Calculated properties

We ran r2SCAN meta-GGA on a neutral W-on-Nb antisite in NbWS4 [P-6m2] (24-atom cell, from the pure elements) (remark: doubtful: it includes the strain energy of another functional's geometry) and found that its formation energy is 0.52 eV. We ran DFT (PBE) on rock-salt YN [Fm-3m] and found that its longitudinal speed of sound in a polycrystal is 7.445 km/s, its transverse speed of sound in a polycrystal is 4.572 km/s and its elastic Debye temperature is 612.5 K. When a neutral nitrogen interstitial (N_i) in body-centered tetragonal In (27-atom supercell, referenced to the pure elements) is calculated with DFT (PBE), the formation energy is 1.28 eV. We ran DFT (PBEsol) on Cu1 Ni3 Pt2(001) surface [P2/m] (18.7 Å thick film) and found that its work function is 5.33 eV.